Calculated properties

formula & case & functional & remark & result \\
\hline
gaseous CH3CH(CH3)NCHCHNC(CH2)CH3 & 10 Pa in 100 Pa of N2 & unimolecular rate theory on ωB97M-V//PBE0-D3(BJ) & this method missed its lab check on main-group rates; faster routes may be missing & upper bound on the total one-step unimolecular decomposition rate constant, as log10(k/s⁻¹), at 100 °C -22.5; upper bound on the total one-step unimolecular decomposition rate constant, as log10(k/s⁻¹), at 200 °C -13.7; upper bound on the total one-step unimolecular decomposition rate constant, as log10(k/s⁻¹), at 300 °C -8.0; upper bound on the total one-step unimolecular decomposition rate constant, as log10(k/s⁻¹), at 400 °C -3.9; temperature giving an upper bound of 0.01 s⁻¹ on the total first-order rate constant for one-step unimolecular decomposition 460 °C \\
gaseous Pt(CH2CHCH2)2 & p = 10 Pa, p(N$_{2}$) = 100 Pa & unimolecular rate theory on PBE0-D3(BJ) & the same calculation in ωB97M-V missed its lab check on main-group rates & upper bound on the total one-step unimolecular decomposition rate constant, as log10(k/s⁻¹), at 100 °C -19.2; upper bound on the total one-step unimolecular decomposition rate constant, as log10(k/s⁻¹), at 200 °C -10.9; upper bound on the total one-step unimolecular decomposition rate constant, as log10(k/s⁻¹), at 300 °C -5.5; upper bound on the total one-step unimolecular decomposition rate constant, as log10(k/s⁻¹), at 400 °C -1.8; temperature giving an upper bound of 0.01 s⁻¹ on the total first-order rate constant for one-step unimolecular decomposition 395 °C \\
gaseous WOCl3 & p = 10 Pa, p(N$_{2}$) = 100 Pa & unimolecular rate theory on CCSD(T)//PBE0-D3(BJ) & the same calculation in ωB97M-V missed its lab check on main-group rates; a ground state's spin is unsure & upper bound on the total one-step unimolecular decomposition rate constant, as log10(k/s⁻¹), at 100 °C -33.2; upper bound on the total one-step unimolecular decomposition rate constant, as log10(k/s⁻¹), at 200 °C -22.9; upper bound on the total one-step unimolecular decomposition rate constant, as log10(k/s⁻¹), at 300 °C -16.3; upper bound on the total one-step unimolecular decomposition rate constant, as log10(k/s⁻¹), at 400 °C -11.9 \\
gaseous WOCl2 & p = 10 Pa, p(N$_{2}$) = 100 Pa & unimolecular rate theory on r2SCAN-D4//PBE0-D3(BJ) & the same calculation in ωB97M-V missed its lab check on main-group rates; a ground state's spin is unsure & upper bound on the total one-step unimolecular decomposition rate constant, as log10(k/s⁻¹), at 100 °C -49.5; upper bound on the total one-step unimolecular decomposition rate constant, as log10(k/s⁻¹), at 200 °C -36.3; upper bound on the total one-step unimolecular decomposition rate constant, as log10(k/s⁻¹), at 300 °C -27.8; upper bound on the total one-step unimolecular decomposition rate constant, as log10(k/s⁻¹), at 400 °C -21.9 \\
gaseous CH2CHCHO & p = 10 Pa, p(N$_{2}$) = 100 Pa & unimolecular rate theory on ωB97M-V//PBE0-D3(BJ) & this method missed its lab check on main-group rates; faster routes may be missing & upper bound on the total one-step unimolecular decomposition rate constant, as log10(k/s⁻¹), at 100 °C -34.5; upper bound on the total one-step unimolecular decomposition rate constant, as log10(k/s⁻¹), at 200 °C -23.6; upper bound on the total one-step unimolecular decomposition rate constant, as log10(k/s⁻¹), at 300 °C -16.5; upper bound on the total one-step unimolecular decomposition rate constant, as log10(k/s⁻¹), at 400 °C -11.5; temperature giving an upper bound of 0.01 s⁻¹ on the total first-order rate constant for one-step unimolecular decomposition 770 °C \\
gaseous BH2N(C(CH3)(NCH(CH3)2))(CH(CH3)2) & p = 10 Pa, p(N$_{2}$) = 100 Pa & unimolecular rate theory on ωB97M(2)//PBE0-D3(BJ) & the same calculation in ωB97M-V missed its lab check on main-group rates; faster routes may be missing & upper bound on the total one-step unimolecular decomposition rate constant, as log10(k/s⁻¹), at 100 °C -14.5; upper bound on the total one-step unimolecular decomposition rate constant, as log10(k/s⁻¹), at 200 °C -7.5; upper bound on the total one-step unimolecular decomposition rate constant, as log10(k/s⁻¹), at 300 °C -3.0; upper bound on the total one-step unimolecular decomposition rate constant, as log10(k/s⁻¹), at 400 °C 0.2; temperature giving an upper bound of 0.01 s⁻¹ on the total first-order rate constant for one-step unimolecular decomposition 325 °C \\
gaseous CH2CCH2 & 10 Pa in 100 Pa of N2 & unimolecular rate theory on CCSD(T)//PBE0-D3(BJ) & the same calculation in ωB97M-V missed its lab check on main-group rates; faster routes may be missing & upper bound on the total one-step unimolecular decomposition rate constant, as log10(k/s⁻¹), at 100 °C -36.1; upper bound on the total one-step unimolecular decomposition rate constant, as log10(k/s⁻¹), at 200 °C -25.1; upper bound on the total one-step unimolecular decomposition rate constant, as log10(k/s⁻¹), at 300 °C -18.0; upper bound on the total one-step unimolecular decomposition rate constant, as log10(k/s⁻¹), at 400 °C -13.0 \\
gaseous RuCl4 & p = 10 Pa, p(N$_{2}$) = 100 Pa & unimolecular rate theory on ωB97M-V//PBE0-D3(BJ) & this method missed its lab check on main-group rates; the fastest channel needs a change of spin, so may be far slower; a ground state's spin is unsure & upper bound on the total one-step unimolecular decomposition rate constant, as log10(k/s⁻¹), at 100 °C -16.5; upper bound on the total one-step unimolecular decomposition rate constant, as log10(k/s⁻¹), at 200 °C -10.2; upper bound on the total one-step unimolecular decomposition rate constant, as log10(k/s⁻¹), at 300 °C -6.2; upper bound on the total one-step unimolecular decomposition rate constant, as log10(k/s⁻¹), at 400 °C -3.5; temperature giving an upper bound of 0.01 s⁻¹ on the total first-order rate constant for one-step unimolecular decomposition 475 °C \\